| compound | system | functional | remark | result |
|---|---|---|---|---|
| GeO2/Ge(111) | Ge dangling bond (backed by three Ge) (charge -1; 0.5 Å into the Ge from the interface; nearest its centre are Ge at 0.0 Å, Ge at 2.5 Å and Ge at 2.5 Å) in a stack | PBEsol on HSE06 geometries | atoms' shifts narrowly missed their lab check; one small model of the interface | initial-state Ge 2p binding-energy shift caused by the defect (one atom 0.0 Å from the defect's centre) -0.76 eV; initial-state Ge 2p binding-energy shift caused by the defect (mean over 3 atoms 2.5 Å from the defect's centre) -0.42 eV; initial-state O 1s binding-energy shift caused by the defect (one atom 3.1 Å from the defect's centre) -0.19 eV; initial-state O 1s binding-energy shift caused by the defect (one atom 3.4 Å from the defect's centre) -0.24 eV; initial-state O 1s binding-energy shift caused by the defect (mean over 2 atoms 3.7 Å from the defect's centre) -0.20 eV; initial-state Ge 2p binding-energy shift caused by the defect (one atom 3.7 Å from the defect's centre) -0.20 eV |
| relaxed Si0.25Ge0.75(001) capped with SiO2 | Ge dangling bond (backed by two Ge and one Si) with added F (charge 0; 0.2 Å into the amorphous SiO2 from the interface; nearest its centre are F at 0.9 Å, Ge at 0.9 Å and Si at 2.8 Å) in a stack | PBEsol on HSE06 geometries | atoms' shifts narrowly missed their lab check; one small model of the interface; the alloy is an ordered stand-in | initial-state Ge 2p binding-energy shift caused by the defect (one atom 0.9 Å from the defect's centre) 0.38 eV; initial-state Si 2p binding-energy shift caused by the defect (one atom 2.8 Å from the defect's centre) 0.03 eV; initial-state Ge 2p binding-energy shift caused by the defect (one atom 2.9 Å from the defect's centre) 0.01 eV; initial-state O 1s binding-energy shift caused by the defect (one atom 3.0 Å from the defect's centre) -0.10 eV; initial-state Ge 2p binding-energy shift caused by the defect (one atom 3.0 Å from the defect's centre) 0.02 eV; initial-state O 1s binding-energy shift caused by the defect (one atom 3.3 Å from the defect's centre) 0.02 eV |